Calculated properties

When BaAlP<sub>2</sub>O<sub>8</sub> (#164) is calculated with SevenNet-l3i5 (machine-learned potential), the shear modulus (Hill average) is 38.57 GPa, the Young's modulus (Hill average) is 98.61 GPa, the elastic constant C11 is 174.3 GPa, the elastic constant C12 is 84.52 GPa, the elastic constant C13 is 38.99 GPa and the elastic constant C33 is 75.76 GPa.